DFT results

AuSn (space group P63/mmc, no. 194), fixed PtSn cell
functional: RPBE
computed band gap: 0.00 eV
experimental value: unstrained AuSn (B8_1, P63/mmc): band gap = 0 eV (a metal, no gap)

YVAl6 (space group Fmm2, no. 42)
functional: DFT (PBE)
computed band gap: 0.00 eV

Cd2SSe (space group P3m1, no. 156)
functional: LDA+SOC
computed band gap: 0.28 eV

HfZrMo2Si2 (space group Pmc21, no. 26), (001) plane strained biaxially by +1.6%
functional: MS2
computed band gap: 0.00 eV

ScTaO4 (space group P-4m2, no. 115), fixed YTaO4 cell
functional: HSE06 hybrid DFT
computed band gap: 4.08 eV

MgCd2Zn2Te5 (space group R3m, no. 160)
functional: DFT (PBE)
computed band gap: 0.78 eV

SnZnSSe (space group P-6m2, no. 187)
functional: PBE0
computed band gap: 2.05 eV

Cr3Se4, free-standing 2D crystal
functional: HSE06 hybrid DFT
computed band gap: 0.00 eV